Simulation summary

When Ra₂CaSeO₆ (space group Fm3̄m) is calculated with DFT-PBEsol, the lowest optical-branch frequency at the BZ center (negative for an imaginary mode) is 96.30 cm-1, the direction-averaged optical dielectric constant is 4.305, the isotropically averaged refractive index n(λ → ∞) is 2.075 and the birefringence Δn (ne − no) is 0.000.

We ran PET-MAD-S 1.6 (machine-learned potential) on MgZn₂Al₂ (space group I4/mmm) and found that its lowest optical-branch frequency at the BZ center (negative for an imaginary mode) is 110.0 cm-1.

We ran SevenNet-0 (machine-learned potential) on TaNb₂W₂Mo (space group Amm2) and found that its lowest optical-branch frequency at the BZ center (negative for an imaginary mode) is 71.43 cm-1.

When Sc3PtGa2Al3 (space group P-62m) is calculated with MACE-MPA-0 (machine-learned potential), the lowest optical-branch frequency at the BZ center (negative for an imaginary mode) is 92.21 cm-1.

When Mg₄La₂IrRh (space group Amm2) is calculated with DFT-PBEsol, the lowest optical-branch frequency at the BZ center (negative for an imaginary mode) is 58.37 cm-1.

When GaAl₂AsSb₂ (space group Cm) is calculated with N12, the lowest optical-branch frequency at the BZ center (negative for an imaginary mode) is 63.28 cm-1.

We ran PET-OMAD-S (machine-learned potential) on Pt₆Zn₈Al (space group R3̄) and found that its lowest optical-branch frequency at the BZ center (negative for an imaginary mode) is 34.34 cm-1.

We ran DFT-PBEsol on Ba₄LaO₅ (space group I4) and found that its lowest optical-branch frequency at the BZ center (negative for an imaginary mode) is 89.67 cm-1.

We ran DFT-PBEsol on Ca₂LaTaO₆ (space group C2/m) and found that its lowest optical-branch frequency at the BZ center (negative for an imaginary mode) is -38.71 cm-1.

We ran SevenNet-l3i5+D3(BJ) (machine-learned potential) on Sr2CaO3 (space group P-3m1) and found that its lowest optical-branch frequency at the BZ center (negative for an imaginary mode) is 99.29 cm-1.

When Fe₄Co₄Ni₅ (space group I4/m) is calculated with PET-OMat-S (machine-learned potential), the lowest optical-branch frequency at the BZ center (negative for an imaginary mode) is 109.0 cm-1.

When CrTi₂MoN₄ (space group P3m1) is calculated with MACE-MPA-0 (machine-learned potential), the lowest optical-branch frequency at the BZ center (negative for an imaginary mode) is 102.7 cm-1.

We ran PET-OMat-S (machine-learned potential) on Hf₅NbFe₄ (space group P4/mmm) and found that its lowest optical-branch frequency at the BZ center (negative for an imaginary mode) is 43.42 cm-1.

When TiAuAl (space group I4mm) is calculated with EAM (force field) (remark: doubtful: it relaxed to a cell whose proportions differ from the given one's by over 8%), the lowest optical-branch frequency at the BZ center (negative for an imaginary mode) is 96.16 cm-1.

We ran PET-OMat-S (machine-learned potential) on TaPd₅Al₄ (space group P4/mmm) and found that its lowest optical-branch frequency at the BZ center (negative for an imaginary mode) is 54.94 cm-1.

When Co₄Ni (space group Immm) is calculated with PET-OMat-S (machine-learned potential), the lowest optical-branch frequency at the BZ center (negative for an imaginary mode) is 114.7 cm-1.

When Ag₂SbS₃ (space group Imm2) is calculated with DFT-PBEsol, the lowest optical-branch frequency at the BZ center (negative for an imaginary mode) is 34.16 cm-1.

When Sr₃Zn₂Sn₂ (space group Immm) is calculated with PET-OMat-S (machine-learned potential), the lowest optical-branch frequency at the BZ center (negative for an imaginary mode) is 41.40 cm-1.

We ran DFT-PBEsol on Ca₂ScCu₉ (space group C2/m) and found that its lowest optical-branch frequency at the BZ center (negative for an imaginary mode) is 86.23 cm-1.

When Ti₅TaN₆ (space group C2/m) is calculated with DFT-PBEsol, the lowest optical-branch frequency at the BZ center (negative for an imaginary mode) is 146.0 cm-1.

We ran rVV10 on Li2SeI6 (space group R-3) and found that its lowest optical-branch frequency at the BZ center (negative for an imaginary mode) is 50.48 cm-1.

When Y8C4Bi (space group C2/m) is calculated with DFT-PBEsol, the lowest optical-branch frequency at the BZ center (negative for an imaginary mode) is 45.87 cm-1.

We ran DFT-PBEsol on SrCo₄Ge₆ (space group I4̄2m) and found that its lowest optical-branch frequency at the BZ center (negative for an imaginary mode) is 77.82 cm-1.

We ran rVV10 on Sc2PTe2 (space group R-3m) and found that its lowest optical-branch frequency at the BZ center (negative for an imaginary mode) is 58.92 cm-1.

We ran rVV10 on Bi4Sb2Se4Te5 (space group Cm) and found that its lowest optical-branch frequency at the BZ center (negative for an imaginary mode) is 33.09 cm-1.

When MgCd₄S₃Te₂ (space group I4̄m2) is calculated with DFT-PBEsol, the lowest optical-branch frequency at the BZ center (negative for an imaginary mode) is 30.51 cm-1.

When Cd₂In₂O₅ (space group R3m) is calculated with MACE-MPA-0 (machine-learned potential), the lowest optical-branch frequency at the BZ center (negative for an imaginary mode) is 38.83 cm-1.

We ran MEAM (force field) on WNi₂ (space group P6/mmm) and found that its lowest optical-branch frequency at the BZ center (negative for an imaginary mode) is 234.7 cm-1.

We ran PET-MAD-S 1.6 (machine-learned potential) on TiNbCAs (space group P6̄m2) and found that its lowest optical-branch frequency at the BZ center (negative for an imaginary mode) is 116.5 cm-1.

When RbGeF₂Cl (space group P2₁/m) is calculated with PET-MAD-S 1.6 (machine-learned potential), the lowest optical-branch frequency at the BZ center (negative for an imaginary mode) is 33.86 cm-1.

When Pd₄Ge (space group Cmmm) is calculated with PET-MAD-S 1.6 (machine-learned potential), the lowest optical-branch frequency at the BZ center (negative for an imaginary mode) is 94.24 cm-1.

We ran DFT-PBEsol on Mg₅PdCu₄ (space group P4/mmm) and found that its lowest optical-branch frequency at the BZ center (negative for an imaginary mode) is 69.70 cm-1.